- B7 V1 Y3 (No. 63): DFT-r2SCAN formation energy from the elements -0.68 eV per atom